[diffusion Monte Carlo on cohesion (with LDA's fixed nodes)] Al3CNNa4O13Si3 (Ccc2, no. 37): DMC atomization energy per atom = 5.83 eV per atom